First-principles data

Compound  Symmetry  System  Method  Remark  Result
trigonal ordered HgSe₀.₅Te₀.₅  P3m1, No. 156  fixed Cd₂SeTe cell  DFT (PBE)  -  mean nearest-neighbour distance 2.739 Å; ⟨d_NN⟩ (Hg site, 4-fold coordination) 2.782 Å
CuAu-ordered In₀.₅Ga₀.₅Sb  P4̄m2, No. 115  -  DFT (PBE)  -  lowest Γ-point phonon frequency excluding acoustic modes (imaginary reported as negative) 43.54 cm^-1
trigonal GeMoO₆Pb  P312, No. 149  -  rVV10  -  volume 14 Å^3/atom
orthorhombic ordered Ge₀.₅SiSn₀.₅C  Imm2, No. 44  -  MACE-MPA-0 (machine-learned potential)  doubtful: it relaxed to a cell whose proportions differ from the given one's by over 8%; without LO-TO splitting  top zone-centre optical mode 699 cm^-1
SnSi7C8  Pm  +1.5% biaxial strain in the (001) plane  PET-OMAD-S (machine-learned potential)  -  volume 11 Å^3/atom
orthorhombic AlTa  Cmmm, No. 65  -  DFT (PBEsol)  -  polycrystalline shear wave velocity 2.597 km/s; Debye characteristic temperature from elastic data 339.9 K
alpha-GaN  -  -1.2% uniaxial strain parallel to [11̄00]  PET-OMAD-S (machine-learned potential)  -  lowest Γ-point phonon frequency excluding acoustic modes (imaginary reported as negative) 131.6 cm^-1
LiZrNbAu  Pmm2  -  SevenNet-l3i5 (machine-learned potential)  -  E_f 0.0 eV atom⁻¹